| Formula | Space group | Method | Volume per atom [Å3/atom] |
|---|---|---|---|
| La17ScZn18Si18 | P-62m, no. 189 | r2SCAN | 22.3 |